DFT results

formula & symmetry & system & theory & remark & result \\
\hline
CuAu-ordered InAlAs2 & P-4m2, no. 115 & (112) face & r2SCAN & - & VBM depth below vacuum 5.39 eV \\
Zn5Te4S & Imm2, no. 44 & - & AMSET without the carriers' screening of phonons (r2SCAN's bands fitted to HSE06's, with spin-orbit coupling) & - & n-type carrier mobility at 900 K computed with AMSET 84 cm2/V·s; maximum n-type power factor at 900 K (AMSET) 4.8 μW/(cm K²); S (AMSET, ne = 10¹⁹ cm⁻³, T = 900 K) -206 μV/K; ZT at optimal n-type doping (T = 900 K, assumed κL) 0.36; μe (AMSET, 900 K, second-best axis) 87 cm2/V·s; 1/τ_POP (electrons, pure crystal, 900 K) 102.4 per ps \\
La3AlS6 & Cmc21 & - & HSE06 & - & calculated smallest valence-to-conduction band separation at the same k-point 3.09 eV; density 4.05 g/cm^3; energy relative to competing phases -3 meV per atom \\
Au2SnSeS2 & Cmc21, no. 36 & - & HSE06+D3 & - & ΔEf -0.15 eV per atom \\
Ga2Si2O7 & C2/c, no. 15 & - & a learned potential, Reuss's bound at 300 K, on a structure that the potential relaxed and DFT didn't & - & Reuss bulk modulus at 300 K from a machine-learning interatomic potential 119.5 GPa \\
Nd2Zn6Ge3 & P-62m & wavelength: 918, thickness: 10 & r2SCAN, for the best-conducting or the mean polarisation & above a zero of ε1 at 0.32 eV that is too damped to count & energy of the lowest-lying plasmon mode for the most conducting or the mean polarization 14.35 eV \\
La2Ga2Se & R-3m, no. 166 & (01-15) face & r2SCAN+D4 & - & vacuum work function 3.24 eV \\
orthorhombic PdSi & - & - & PBEsol & - & logarithmically averaged phonon energy ħω_log 16.9 meV; λ⟨ω²⟩ 165 meV² \\